1. Wulff shape of non-polar orthorhombic (Pbcn) ZrO2, bare, built from the faces (001), (010), (011), (100), (101), (110), (111): r2SCAN+rVV10 (remark: not checked against measurements; the Pbcn crystal isn't quite a minimum; rests on films that keep their phase only while their symmetry is held) fractional surface area of the (101) facets 7 %